DFT results

Crystal  Case  Theory  Remark  r2SCAN-referenced change in the barrier to diffuse 10 Å away from the lowest site [eV]
an extra K atom in amorphous HfO2  charge +1, mean over cells  RPA on r²SCAN's orbitals  not checked against measurements; a learned potential made the glass; a lower path may be missing; may be too low, as a lower state was found; from 1 of 4 cells  0.16